First-principles data

We ran r²SCAN+rVV10 on NaCuCrTe$_3$ (space group P2$_1$/m) and found that its electric field gradient V$_{zz}$ at Na is 0.23 ×10²¹ V/m², its η of the EFG at Na is 0.27, its abs(C$_Q$) for Na is 0.585 MHz, its frequency of the uppermost Na NQR line is 0.296 MHz, its electric field gradient V$_{zz}$ at Cu is -2.08 ×10²¹ V/m² and its η of the EFG at Cu is 0.98.